First-principles data

Q: What does B3LYP-D4/C-PCM with no outer waters give for C4H4O4 (solvent: water) (singlet, protonated at carboxyl O ×2; ligand, in any protonation state: maleate)?
A: The d(O–H) of the most positively charged hydrogen is 0.978 Å and the zero point energy E_ZP is 214.4 kJ mol⁻¹.

Task: estimate the PBEsol result for polar orthorhombic (Pca21) Hf0.5Zr0.5O2 with Al on 6.25% of the cation sites, Sc on 6.25% of the cation sites and compensating vacancies on 3.12% of the O sites (stress-free, one quasi-random Hf14Zr14Al2Sc2O62 cell) (remark: not checked against measurements; a more distorted form of the stress-free polar phase is lower).
Answer: a-axis lattice constant 5.203 Å, unit-cell edge b 5.028 Å and lattice constant c 5.035 Å

Task: estimate the r2SCAN result for an O atom (neighbours Ga at 1.92 Å (which has 3 O), Zn at 1.97 Å (4 O), Zn at 2.04 Å (4 O), Zn at 2.08 Å (4 O); 3.25 Å from the defect) at an O vacancy holding one H (charge 0; as H on metal; the missing O was bonded to 2 Ga and 2 Zn; nearest metals Ga at 1.8 Å, Ga at 1.8 Å, Zn at 2.3 Å, Zn at 2.3 Å and Zn at 3.5 Å) in gallium zinc oxide (amorphous, 1 Ga per 1 Zn) (remark: not checked against measurements; a learned potential made the glass; this form is never the stable one in HSE06).
Answer: one-third of the trace of the ¹⁷O hyperfine tensor -102 MHz, smallest-magnitude principal value of the ¹⁷O hyperfine tensor -89.0 MHz, oxygen-17 principal hyperfine parameter A of intermediate magnitude -89.0 MHz and ¹⁷O HFC tensor principal value of greatest magnitude -130 MHz

Task: estimate the harmonic transition-state theory on r2SCAN+rVV10//rev-vdW-DF2 result for the reaction MoBr4* → MoBr3* + Br* on Mo/Si-terminated tetragonal MoSi2(110) (remark: the same calculation in rev-vdW-DF2 missed its lab check on barriers).
Answer: log10 k_f(200 °C) in s⁻¹ 7.9, log10 k_f(300 °C) in s⁻¹ 9.0, log10 k_f(400 °C) in s⁻¹ 9.7, log10 of the reverse rate coefficient in s⁻¹ per surface site at 300 °C, for unit coverages of the reacting species 13.1 and log10 of the reaction probability per incident gas molecule at 300 °C 0.0

Task: estimate the LAK on r2SCAN geometries result for a Zn atom (bonded to 4 O; 1.74 Å from the defect) at an O vacancy (charge 0; the missing O was bonded to 2 In and 1 Zn; nearest metals Zn at 1.7 Å, In at 1.8 Å, In at 2.2 Å, Zn at 2.7 Å and Zn at 3.1 Å) in amorphous InGaZnO4 (a-InGaZnO4) (remark: such values missed their lab check; a learned potential made the glass).
Answer: C_Q (e²qQ/h) of ⁶⁷Zn -10.6 MHz

Q: What does r2SCAN+rVV10//rev-vdW-DF2 give for the reaction NH3* + I* → NH2* + HI* on the Cu(111) surface (remark: the same calculation in rev-vdW-DF2 missed its lab check; only an estimate, as no saddle converged)?
A: The barrier height from the separately adsorbed reactants is 2.33 eV.

Task: estimate the transition-state theory on rev-vdW-DF2//r2SCAN+rVV10 result for the reaction [C4H9O3P]H* + HfCl4 → [C4H9O3P]HfCl3* + HCl at a full inhibitor layer of butylphosphonic acid (bound by BuPO3H2 + OH* → PC4H10O3* + H2O; 5.6 per nm²), less one molecule per cell, on Cu2O(100) slab with 5.6 bridge-bonded OH per nm² (native Cu oxide model) (1.43 nm² cell, gas at 10 Pa) (remark: not checked against measurements; from a constrained structure, not a true saddle; the reference layer relaxed to a lower form; with estimated vibrations).
Answer: log10 of the forward rate constant from the adsorbed state (s⁻¹) at 250 °C -2.8

Q: What does r2SCAN+rVV10 give for the reaction HfCl4 → HfCl3* + Cl* (dissociative adsorption) on monolayer h-BN (1.35 nm² cell)?
A: The slab HOMO energy vs. vacuum before reaction is -6.42 eV, the vacuum-referenced LUMO level of the slab prior to the reaction is -0.82 eV and the change in the cell's outward dipole (with the products adsorbed, from the surface before the step) is -0.74 e Å.

Q: What does r2SCAN+rVV10 give for one Se atom on free-standing pristine hexagonal bilayer SiO2 (remark: the atom probably desorbs more easily than it passes)?
A: The zero-point correction to the barrier to pass through the sheet from where it lands is 0.01 eV.

Task: estimate the r2SCAN+rVV10 result for the band of the umbrella of SiH3 bonded to Ge (2 modes per cell) at the reacting site after the step Si2H6(g) → SiH3* + SiH3* (at the two atoms of one dimer (bare Ge and bare Ge)) on Ge (001) (2×1 phase, H-capped elsewhere) (2.6 nm² cell) (remark: not checked against measurements; this method's intensities are noisy on Si and Ge, and weak ones by twofold or more; the product may have lower forms).
Answer: I_IR per cell (E ⊥ surface) 210 km/mol

Task: estimate the binary-encounter-Bethe (BEB) theory on Hartree-Fock orbitals with an ωB97M-V threshold result for gaseous Ni(N2) (name: (dinitrogen)nickel) (remark: not checked against measurements; its ionization threshold is unsure; Hartree-Fock's electronic state may differ from DFT's).
Answer: total electron-impact ionization cross section at 50 eV 5.21 Å², total electron-impact ionization cross section at 70 eV 5.78 Å², total electron-impact ionization cross section at 100 eV 5.96 Å², total electron-impact ionization cross section at 200 eV 5.36 Å², total electron-impact ionization cross section at 500 eV 3.61 Å² and total electron-impact ionization cross section at 1000 eV 2.34 Å²

Task: estimate the r2SCAN+rVV10 + harmonic transition-state theory on rescaled rev-vdW-DF2 geometries and vibrations result for near-surface O diffusion into the Al-terminated Al3Ta(110) slab (1.4 O atoms/nm², from its most stable site on the surface to that up to 2.15 Å deep) (remark: not checked against measurements).
Answer: log₁₀(k/s⁻¹) at 200 °C -18.0, log₁₀(k/s⁻¹) at 300 °C -12.6 and log₁₀(k/s⁻¹) at 400 °C -8.8

Task: estimate the HSE06 on r2SCAN geometries result for β-Ga2O3 (C2/m) with Ge on 4.17% of the Ga sites (1.6×10²¹ cm⁻³) (periodic array of neutral dopants, site beside 4 O, at the undoped r2SCAN lattice, site symmetry m, no spin-orbit coupling) (remark: not checked against measurements; another form is close in energy, and other methods may prefer it).
Answer: doping shift ΔE_v of the lowest-energy component of the split VB edge -0.082 eV, spectral weight w of the lowest-lying state split from the VB edge 26 %, ΔE on doping of the 2nd-lowest split VBM level -0.034 eV and weight of the second-lowest split VBM level in the spectral function 66 %

Q: What does transition-state theory on HSE06-D3(BJ)//r2SCAN+rVV10 with a ωB97M-V cluster correction give for the etch step (*Ge)SiF3 + *Ge-F → *Ge + *Ge + SiF4(g) (SiF4 leaving, with a neighbour's F; once the site has reacted with 2 F2; Ge in place of two of the site's Si neighbours) on dimer-reconstructed Si(100)-(2×1) surface with each dimer atom capped by one F (1.18 nm² cell) (remark: r2SCAN+rVV10 missed its lab check on barriers)?
A: The log10 of the first-order rate constant k (s⁻¹) for crossing the barrier at 25 °C is 1.9, the log10 of the first-order rate constant k (s⁻¹) for crossing the barrier at 250 °C is 6.6 and the log10 of the first-order rate constant k (s⁻¹) for crossing the barrier at 600 °C is 9.1.

Q: What does PBE0-D3(BJ)/SMD//B3LYP-D4 with 12 explicit outer waters give for [Ge(HO2)(OH)3(H2O)] = [Ge(HO2)(OH)4]⁻ + H⁺ in aqueous solution (ligand, in any protonation state: peroxide) (remark: the same calculation in ωB97M-V/SMD missed its lab check; the method's mean absolute error on like measurements is 2.2 log units)?
A: The acid dissociation constant (pKa) at 25 °C is 3.9.

Task: estimate the B3LYP-D4/C-PCM result for the second intermediate in the aqueous cleavage of the Si-N bond of SiH(NH2)2-NHSiH3 (a cluster model of hydrogen-rich nitride or polysilazane) by H3PO4 (3 further explicit waters, etchant at 1 mol/L, associative path; at this point: adduct).
Answer: Si-N bond distance (bond to the leaving group) 1.720 Å, silicon–oxygen distance in the new bond 1.671 Å and angle θ between the newly formed bond and the bond to the leaving group (LG) 123 deg